Within PBEsol+D3, a sheet of In2Te3 is found to have a VBM depth below vacuum of 4.89 eV. Within GGA-PBE, a two-dimensional (2D) nanosheet of SnGeSb4Te8 (+1.6% in-plane uniaxial strain perpendicular to the shortest lattice vector) (remark: doubtful: the k-points may have missed a band edge, or a crossing of bands) is found to have a VBM depth below vacuum of 5.11 eV.